{"formula": "monoclinic Al₃Pd₇", "sg": "C2/m, monoclinic", "xc": "MEAM (force field)", "lowest q = 0 optical phonon frequency ν_opt (minus sign if imaginary) [1/cm]": 71.43}
{"formula": "monoclinic Ni₆Ti₅Mg", "sg": "C2/m, monoclinic", "case": "Ta substitutional on Ti (site 2 of 3), 1 in 10", "xc": "rev-vdW-DF2", "remark": "doubtful: it includes the strain energy of another functional's geometry", "substitutional energy [eV]": 0.6}
{"formula": "rhombohedral Te₂Se", "sg": "R3m, rhombohedral", "xc": "Hartree-Fock", "calculated largest energy gap near the Fermi level [eV]": 5.631, "calculated E_gap (HOMO-LUMO) [eV]": 5.631}
{"formula": "monoclinic Sc₆SiS₅(010)", "sg": "C2/m, monoclinic", "case": "11.0 Å film", "xc": "PBEsol", "γ_surf [J/m^2]": 1.2}
{"formula": "trigonal WNbTa₂C₂(112̄0)", "sg": "P3m1, trigonal", "case": "4.6 Å film", "xc": "PBEsol", "γ_surf [J/m^2]": 3.6}
{"formula": "Zr2NiS4", "sg": "Cm", "xc": "r2SCAN", "atomic volume [Å³ per atom]": 19}
{"formula": "Ce2Pd2In", "sg": "P4/mbm", "xc": "LDA", "remark": "doubtful", "magnetization M [μB per atom]": 0.0}
{"formula": "MgV2HfO6", "sg": "R3", "case": "neutral Mg vacancy, 40-atom cell", "xc": "r2SCAN", "average nearest-neighbor outward relaxation at the defect site [Å]": 0.151, "maximum host-atom displacement Δr_max [Å]": 0.233}
{"formula": "triclinic B₅P₂AsSb₂", "sg": "P1, triclinic", "xc": "PET-MAD-S 1.6 (machine-learned potential)", "atomic volume [Å³ per atom]": 14}
{"formula": "DyS", "case": "slab cut parallel to the (110) plane, about 8 Å thick, with Y for the outermost Dy", "xc": "r2SCAN", "remark": "doubtful: the cell isn't fully relaxed", "work function φ [eV]": 3.1}
{"formula": "rhombohedral Zr₂PS₂", "sg": "R3̄m, rhombohedral", "xc": "rVV10", "E_f [eV atom⁻¹]": -1.5}
{"formula": "monoclinic AgCl₄", "sg": "C2/m, monoclinic", "xc": "rev-vdW-DF2", "reflectance R at λ = 589 nm [%]": 7.908, "n at 589 nm": 1.459, "extinction coefficient κ (λ = 589 nm)": 0.539, "n at 193 nm": 2.259, "extinction coefficient κ (λ = 193 nm)": 0.294}
{"formula": "Er2O2Se", "sg": "P-3m1", "xc": "PBEsol", "calculated VBM–CBM gap [eV]": 0.0}
{"formula": "rhombohedral ZnCN₂(112̄0)", "sg": "R3̄m, rhombohedral", "case": "9.7 Å film", "xc": "PBEsol", "γ_surf [J/m^2]": 0.4}
{"formula": "monoclinic Al₂Cu₂Ni(010)", "sg": "Cm, monoclinic", "case": "7.1 Å film", "xc": "HISS", "work function φ [eV]": 4.4}
{"formula": "hexagonal PtMnGe(112̄0)", "sg": "P6̄m2, hexagonal", "case": "6.4 Å film", "xc": "r2SCAN", "magnetization M [μB per atom]": 1.4}
{"formula": "rhombohedral AlZn₂Ca₄", "sg": "R3̄m, rhombohedral", "xc": "r2SCAN", "density of states N(E) averaged over approximately EF ± 0.2 eV [states/eV per atom]": 0.707}
{"formula": "CuSnBi", "sg": "F-43m", "case": "In substituting for Sn, 1 in 8", "xc": "LDA", "remark": "doubtful: it includes the strain energy of another functional's geometry", "substitutional energy [eV]": -0.3}
{"formula": "hexagonal ZnCr₄C₂P", "sg": "P6̄m2, hexagonal", "case": "Cd substitutional on Zn, 1 in 4", "xc": "HSE12", "density of states N(E) averaged over approximately EF ± 0.4 eV [states/eV per atom]": 0.194, "spin polarization ratio near the Fermi energy [%]": -42.96, "net magnetic moment of the simulation cell (spin only) [μB]": 44.92, "largest atomic spin magnetic moment [μB]": 2.718}
{"formula": "tetragonal ordered W₁.₅Mo₀.₅Cr(110)", "sg": "P4/mmm, tetragonal", "case": "8.6 Å film", "xc": "BLYP", "density of states N(E) averaged over approximately EF ± 0.2 eV [states/eV per atom]": 0.910}
{"formula": "tetragonal CrTiN", "sg": "P4/nmm, tetragonal", "case": "neutral N monovacancy, 24-atom cell, from the pure elements", "xc": "LDA", "remark": "doubtful: it includes the strain energy of another functional's geometry", "formation enthalpy [eV]": 3.9}
{"formula": "tetragonal Ca₅Ge₃H", "sg": "I4/mcm, tetragonal", "case": "neutral Ge monovacancy (9-fold site), 36-atom cell", "xc": "r2SCAN", "density of states N(E) averaged over approximately EF ± 0.4 eV [states/eV per atom]": 0.396}
{"formula": "tetragonal GaB₄As₄Sb", "sg": "I4̄, tetragonal", "xc": "PET-OMAD-S (machine-learned potential)", "atomic volume [Å³ per atom]": 16}
{"formula": "tetragonal Al₃Zr₁₂Hf", "sg": "P4/mmm, tetragonal", "case": "neutral Zr monovacancy (site 5 of 5), 32-atom cell, from the pure elements", "xc": "rMS-RPBEl", "remark": "doubtful: it includes the strain energy of another functional's geometry", "formation enthalpy [eV]": 2.3}